Task: estimate the DFT (PBEsol) result for the ordered Ga$_{0.2}$Al$_{0.8}$As(100) surface (space group I$\bar{4}$m2) (6.0 Å thick film).
Answer: E$_{vac}$ − E$_{CBM}$ 5.10 eV